Calculated properties

Ga2InAsSb2 (Imm2); vdW-DF-C09; lowest optical phonon at the zone centre (negative if imaginary): 36.27 cm⁻¹